Formula; System; Theory; Remark; Nuclear quadrupole coupling constant C_Q of ¹⁷O [MHz]
amorphous InGaZnO4 of low density (5.24 g/cm³); O atom (bonded to 2 Ga and 1 Zn at 1.85 to 1.99 Å), defect-free, quenched sample 8; HSE06 on r2SCAN geometries; "such values missed their lab check; a learned potential made the glass"; 4.08